First-principles data

| formula | space group | case | theory | remark | defect formation energy [eV] |
|---|---|---|---|---|---|
| MgY$_3$Sc$_3$Se$_8$ | R$\bar{3}$m | neutral Se vacancy ($\mathrm{V_{Se}}$) (5-fold site), relative to the pure elements, supercell of 30 atoms | r2SCAN meta-GGA | - | 4.5 |
| TiAgCu$_4$ | F$\bar{4}$3m | neutral Ti vacancy ($\mathrm{V_{Ti}}$), relative to the pure elements, supercell of 24 atoms | MACE-MPA-0 (machine-learned potential) | - | 1.8 |
| TiMo$_5$PtAl | Pmm2 | neutral Pt vacancy ($\mathrm{V_{Pt}}$), relative to the pure elements, supercell of 32 atoms | DFT (PBEsol) | - | 4.3 |
| CdCoC$_2$O$_6$ | R$\bar{3}$ | neutral Cd antisite on the Co site ($\mathrm{Cd_{Co}}$), relative to the pure elements, supercell of 40 atoms | optPBE-vdW | doubtful: it includes the strain energy of another functional's geometry | -0.3 |
| As10Te3 | R-3m | neutral As interstitial, 52-atom cell, As-rich | DFT-LDA | doubtful: it includes the strain energy of another functional's geometry | 1.5 |
| CaTi$_2$Ir$_3$ | P4/mmm | neutral native Ir interstitial ($\mathrm{Ir_{i}}$), relative to the pure elements, supercell of 54 atoms | DFT (PBEsol) | - | 3.4 |
| La$_2$Pt$_4$InSi$_3$ | P$\bar{4}$m2 | neutral In antisite on the Pt site ($\mathrm{In_{Pt}}$) (site 2 of 3), relative to the pure elements, supercell of 30 atoms | r2SCAN meta-GGA | - | 1.7 |
| W$_3$Ru$_3$Pt$_2$ | Pmmm | neutral Pt antisite on the W site ($\mathrm{Pt_{W}}$) (next to 4 Pt, 4 Ru and 4 W), relative to the pure elements, supercell of 32 atoms | r2SCAN+SOC | doubtful: it includes the strain energy of another functional's geometry | -0.2 |
| GeSiC | P1 | neutral Ge vacancy ($\mathrm{V_{Ge}}$) (site 1 of 4), relative to the pure elements, supercell of 48 atoms | optPBE-vdW | doubtful: it includes the strain energy of another functional's geometry | -1.2 |
| Y6As5Bi | C2/m | neutral O interstitial, 36-atom cell, from the pure elements | HSE06 hybrid DFT | doubtful: it includes the strain energy of another functional's geometry | -1.6 |
| Hf2S3Te | - | neutral S vacancy (site 1 of 3) in a sheet, 36-atom cell, from the pure elements | r2SCAN+SOC | doubtful: it includes the strain energy of another functional's geometry | 4.2 |
| CdZnSSe | P3m1 | neutral Zn antisite on the Cd site ($\mathrm{Zn_{Cd}}$) (next to 4 Se), relative to the pure elements, supercell of 48 atoms | PET-OMat-S (machine-learned potential) | - | -0.3 |
| Hf$_3$Zr$_2$N$_5$ | Cm | neutral Zr vacancy ($\mathrm{V_{Zr}}$) (site 2 of 2), relative to the pure elements, supercell of 30 atoms | HSE06 hybrid DFT | doubtful: it includes the strain energy of another functional's geometry | 3.1 |
| MnHgSe$_2$ | P6$_3$/mmc | neutral Se vacancy ($\mathrm{V_{Se}}$), relative to the pure elements, supercell of 32 atoms | r2SCAN meta-GGA | - | 1.1 |
| MgCdZn$_6$O$_8$ | P3m1 | neutral Zn vacancy ($\mathrm{V_{Zn}}$) (site 1 of 2), relative to the pure elements, supercell of 32 atoms | HSE06 hybrid DFT | doubtful: it includes the strain energy of another functional's geometry | 6.7 |
| ScCuIn | P31m | neutral In-on-Sc antisite, 27-atom cell, from the pure elements | PET-MAD-S 1.6 (machine-learned potential) | - | 1.4 |
| ScZrSi | P4/nmm | neutral Zr-on-Sc antisite, 24-atom cell, from the pure elements | MACE-MPA-0 (machine-learned potential) | - | -0.1 |
| V$_2$WMoS$_8$ | P3m1 | neutral native vanadium interstitial, relative to the pure elements, supercell of 36 atoms | optB88-vdW | doubtful: it includes the strain energy of another functional's geometry | -0.6 |
| Ba4SbSe2Br | I4/mmm | neutral Ba vacancy (next to 2 Br, 2 Sb and 2 Se), 32-atom cell, from the pure elements | PET-OMat-S+D3(BJ) (machine-learned potential) | - | 3.9 |
| Zr$_6$B$_2$CS$_3$ | P$\bar{1}$ | neutral S vacancy ($\mathrm{V_{S}}$) (site 1 of 2), relative to the pure elements, supercell of 36 atoms | r2SCAN meta-GGA | - | 3.9 |
| Zr$_3$Ni$_4$Si$_2$ | P31m | neutral Ni vacancy ($\mathrm{V_{Ni}}$) (12-fold site), relative to the pure elements, supercell of 27 atoms | HSE06 hybrid DFT | doubtful: it includes the strain energy of another functional's geometry | 2.3 |
| Ca2AsH | Cmcm | neutral H interstitial, 32-atom cell, from the pure elements | r2SCAN+D3(BJ) | - | 1.3 |
| Ca$_5$Ag | C2/m | neutral Ca vacancy ($\mathrm{V_{Ca}}$) (10-fold site), 36-atom cell, Ag-rich growth conditions | r2SCAN+SOC | doubtful: it includes the strain energy of another functional's geometry | 1.0 |
| Li$_2$Cu$_2$TiS$_4$ | I$\bar{4}$2m | neutral S vacancy ($\mathrm{V_{S}}$), relative to the pure elements, supercell of 36 atoms | DFT (PBEsol) | - | 3.9 |